r²SCAN gives NaTa2S4 (sodium tantalum sulfide) in Pmm2 a total magnetic moment per atom of 0.00 μB/atom.

r²SCAN+rVV10 predicts that KTaCl6 in I-4 has a total magnetic moment per atom of 0.00 μB/atom.

r²SCAN+D4 gives N2H8S2O5 in P1 a total magnetic moment per atom of 0.00 μB/atom.

GGA-PBE gives LaRh2Ga3 in Cmmm a total magnetic moment per atom of 0.00 μB/atom.